{"compound": "the reaction HCOOH* → HCO* + OH* on Ru(0001) precovered with 2.9 CH2CHCH2 per nm²", "system": "1.02 nm² cell", "method": "harmonic transition-state theory on RPBE//rev-vdW-DF2", "remark": "an adsorbed state may be short-lived", "log10(k_rev/s⁻¹) at 300 °C, per site at unit coverages": 8.7}
{"compound": "splitting of surface-bound SiH2I2 into adsorbed SiH2I and one iodine adatom on the silicon-terminated (112) face of tetragonal MoSi2 precovered with 19.4 molybdenum atoms per square nanometer", "system": "A = 1.24 nm²", "method": "harmonic transition-state theory on optB88-vdW//rev-vdW-DF2", "remark": "the same calculation in rev-vdW-DF2 missed its lab check on clean surfaces' barriers; the surface itself rearranges; the layer rearranges into a lower form than its reference; an adsorbed state may be short-lived; the path may rise further; only an estimate, as no saddle converged; may be too fast, as any rise to the separated fragments isn't counted; a reactant or product has no intact minimum; further bonds break past the saddle", "log10(k_rev/s⁻¹) at 300 °C, per site at unit coverages": -19.5}
{"compound": "the reaction HCOOH* → HCO* + OH* on Mo(110) precovered with 2.3 acac per nm²", "system": "1.75 nm² cell, acac: acetylacetonate", "method": "harmonic transition-state theory on RPBE//rev-vdW-DF2", "remark": "the layer rearranges into a higher form than its reference, and a lower one may exist; the layer rearranges into a lower form than its reference; the layer has a lower arrangement that the search missed", "log10(k_rev/s⁻¹) at 300 °C, per site at unit coverages": -5.7}
{"compound": "H2* → 2 H* over MeCp-covered Ir(211) at a MeCp density of 2.2 nm⁻²", "system": "A = 1.82 nm²", "method": "harmonic transition-state theory on optB88-vdW//rev-vdW-DF2", "remark": "the same calculation in rev-vdW-DF2 missed its lab check on clean surfaces' barriers; the barrier may be too high, as the path starts above the reactants' lowest state; the saddle is mainly another motion than the bond's breaking", "log10(k_rev/s⁻¹) at 300 °C, per site at unit coverages": -0.1, "log10 of the probability of reaction per impinging gas molecule at 300 °C, provided the layer does not block it": -3.7}
{"compound": "reaction Al(acac)Cl2* → Al(acac)Cl* + Cl* on Al-terminated NiAl(100)", "system": "acac: acetylacetonate", "method": "harmonic transition-state theory on r²SCAN+rVV10//rev-vdW-DF2", "remark": "the same calculation in rev-vdW-DF2 missed its lab check on barriers", "log10(k_rev/s⁻¹) at 300 °C, per site at unit coverages": 9.5, "reactive sticking coefficient at 300 °C (log10)": 0.0}
{"compound": "the reaction SiHCl3* → SiHCl2* + Cl* on Ni/Si-terminated NiSi(111) precovered with 2.6 PF3 per nm²", "system": "1.16 nm² cell", "method": "harmonic transition-state theory on RPBE//rev-vdW-DF2", "remark": "the layer rearranges into a higher form than its reference, and a lower one may exist; the saddle is mainly another motion than the bond's breaking", "log10(k_rev/s⁻¹) at 300 °C, per site at unit coverages": -3.8, "log10 of the probability of reaction per impinging gas molecule at 300 °C, provided the layer does not block it": -18.6}